Q: What does r²SCAN+rVV10 give for CeO<sub>2</sub>(110) [Fm-3m] on a SrTa<sub>2</sub>O<sub>6</sub>(100) [Pnma] substrate?
A: The work of separation is 1.32 J/m², the shortest distance across is 2.39 Å and the interface dipole is -0.109 eV.

Q: What does r²SCAN+rVV10 give for Al(110) [Fm-3m] on a TlCl(110) [Pm-3m] substrate (remark: this method failed a lab check: work of separation)?
A: The work of separation is 0.525 J/m².

Task: estimate the r²SCAN+rVV10 result for Pt<sub>2</sub>Si(112) [I4/mmm] on an Al<sub>2</sub>TiO<sub>5</sub>(010) [Cmcm] substrate, lattice match 3 (remark: this method failed a lab check: work of separation).
Answer: work of separation 1.02 J/m²

Task: estimate the r²SCAN+rVV10 result for C2/m NbTe2(20-1) on Im-3m Fe(110).
Answer: work of separation 1.75 J/m², shortest distance across 2.53 Å and contact potential 0.0444 eV

Q: What does r²SCAN+rVV10 give for I4/m Nb4N5(100) on Fm-3m Cu(100), fit 4?
A: The work of separation is 2.00 J/m², the shortest distance across is 1.93 Å and the contact potential is -1.45 eV.

Task: estimate the r²SCAN+rVV10 result for Sc<sub>2</sub>Te<sub>3</sub>(001) [Fddd] on a Ca<sub>3</sub>PN(110) [Pm-3m] substrate.
Answer: work of separation 1.15 J/m², shortest distance across 1.96 Å and interface dipole 2.76 eV

Task: estimate the r²SCAN+rVV10 result for I41md TaAs(101) on P21/m MoTe2(001).
Answer: work of separation 0.969 J/m², shortest distance across 2.70 Å and contact potential -0.295 eV

Q: What does r²SCAN+rVV10 give for HfO<sub>2</sub>(101) [P4<sub>2</sub>/nmc] on a Rb<sub>2</sub>PtS<sub>2</sub>(011) [Immm] substrate?
A: The work of separation is 0.688 J/m², the shortest distance across is 2.70 Å and the interface dipole is 2.53 eV.

Q: What does r²SCAN+rVV10 give for ZrPtGe(001) [Pnma] on a LaMg(100) [Pm-3m] substrate?
A: The work of separation is 3.65 J/m², the shortest distance across is 2.66 Å and the contact potential is 2.24 eV.

Task: estimate the r²SCAN+rVV10 result for RbCl(100) [Fm-3m] on a ZnSb<sub>2</sub>O<sub>6</sub>(100) [P4<sub>2</sub>/mnm] substrate.
Answer: work of separation 0.456 J/m², shortest distance across 2.61 Å and interface dipole -2.73 eV

Task: estimate the r²SCAN+rVV10 result for F-43m GaP(100) on Fm-3m LiF(100).
Answer: work of separation 0.390 J/m², shortest distance across 2.18 Å and interface dipole 1.53 eV

Q: What does r²SCAN+rVV10 give for IrO<sub>2</sub>(100) [P4<sub>2</sub>/mnm] on a CuGaS<sub>2</sub>(110) [I-42d] substrate (remark: this method failed a lab check: work of separation)?
A: The work of separation is 1.17 J/m².

Task: estimate the r²SCAN+rVV10 result for Bi<sub>3</sub>Se<sub>4</sub>(0001) [R-3m] on a CoPt(100) [P4/mmm] substrate.
Answer: work of separation 1.83 J/m², shortest distance across 2.39 Å and contact potential 0.101 eV

Q: What does r²SCAN+rVV10 give for C(0001) [P6<sub>3</sub>/mmc] on a Rb<sub>2</sub>S(110) [Fm-3m] substrate, lattice match 3 (remark: this method failed a lab check: work of separation)?
A: The work of separation is 0.272 J/m².

Q: What does r²SCAN+rVV10 give for RhTe(10-10) [P6<sub>3</sub>/mmc] on a Cr(110) [Im-3m] substrate?
A: The work of separation is 2.68 J/m², the shortest distance across is 2.57 Å and the contact potential is -0.0100 eV.

Q: What does r²SCAN+rVV10 give for GeSb<sub>2</sub>Te<sub>4</sub>(0001) [R-3m] on a HfO<sub>2</sub>(100) [P4<sub>2</sub>/nmc] substrate, lattice match 3?
A: The work of separation is 0.507 J/m², the shortest distance across is 3.16 Å and the interface dipole is -0.426 eV.

Task: estimate the r²SCAN+rVV10 result for YSb(100) [Fm-3m] on a TiN(100) [Fm-3m] substrate.
Answer: work of separation 1.12 J/m², shortest distance across 2.64 Å and contact potential 1.30 eV

Task: estimate the r²SCAN+rVV10 result for Ti<sub>2</sub>AlC(0001) [P6<sub>3</sub>/mmc] on an Ag(111) [Fm-3m] substrate.
Answer: work of separation 3.29 J/m², shortest distance across 2.63 Å and contact potential 0.296 eV

Q: What does r²SCAN+rVV10 give for Fm-3m Mg2Ge(110) on F-43m AlSb(110)?
A: The work of separation is 1.59 J/m², the shortest distance across is 2.51 Å and the interface dipole is -0.582 eV.

Q: What does r²SCAN+rVV10 give for Ti-terminated 211 MAX-structured Ti<sub>2</sub>AlN(0001) covered by Sr(111)?
A: The work of separation is 2.21 J/m², the contact angle is 0 degrees and the spacing is 2.99 Å.

Q: What does r²SCAN+rVV10 give for Sb<sub>2</sub>Te<sub>3</sub>(0001) [R-3m] on a Ba<sub>2</sub>Bi<sub>2</sub>O<sub>5</sub>(10-1) [P2<sub>1</sub>/c] substrate?
A: The work of separation is 0.294 J/m², the shortest distance across is 3.07 Å and the interface dipole is 0.578 eV.

Task: estimate the r²SCAN+rVV10 result for Ti<sub>9</sub>Se<sub>2</sub>(010) [Pbam] on a SrSe(100) [Fm-3m] substrate (remark: this method failed a lab check: work of separation).
Answer: work of separation 0.812 J/m²

Task: estimate the r²SCAN+rVV10 result for RbCl(110) [Fm-3m] on a BaTiO<sub>3</sub>(11-20) [R3m] substrate, lattice match 2.
Answer: work of separation 0.558 J/m², shortest distance across 2.73 Å and interface dipole -1.03 eV

Q: What does r²SCAN+rVV10 give for Fm-3m Cs2PbCl6(110) on I-42d CuGaS2(110)?
A: The work of separation is 0.652 J/m², the shortest distance across is 2.19 Å and the interface dipole is 1.10 eV.